Computed values

BEEF-vdW on rev-vdW-DF2 geometries run on pristine (1̄11) facet of monoclinic-phase ZrO₂, ordered monolayer of the carboxylic acid C12H25NO2 (R-COOH → RCOO* + H*, R = 11-aminoundecyl, H* on a surface anion) (remark: this kind of calculation missed its lab check) finished: energetically most favourable coverage on a per-molecule basis, of 2.25 and 4.51 = 2.25 molecules/nm²